Computed values

- hydroxylated monoclinic ZrO2(-111), with 4.5 bridging OH per nm², surface Zr atom (bonded to 6 O, and to Cl of the adsorbate; 1.5 Å below the adsorbate-free surface's top heavy atom) beside intact adsorbed MoO2Cl2, coverage 0.75 per nm²: HSE06 ΔSCF on r2SCAN+rVV10 geometries (remark: its lab check passed, but had no case like this; its calibration, in a metal, may not carry over; a bond of the surface opens; less sure for a transition metal in a compound) Zr 3d5/2 BE (vs. E_vac of the adsorbate-free surface, one-point calibration to experiment) 186.25 eV
- amorphous SiO2 bearing 4.1 OH groups per square nanometer, Zr atom (in C12H34N4Zr; bonded to 4 N, and to O of the surface) of reacted Zr(NEtMe)4 (turned into C12H34N4Zr (with H2 from the slab, on O)), surface coverage 0.69 nm⁻²: PBEsol ΔSCF on r2SCAN+rVV10 geometries (remark: its lab check passed, but had no case like this; one small patch, and a learned potential made the glass; the surface is metastable, as it has a lower form; its calibration, in a metal, may not carry over; other products may be lower; less sure for a transition metal in a compound) Zr 3d5/2 BE (vs. E_vac of the adsorbate-free surface, one-point calibration to experiment) 186.66 eV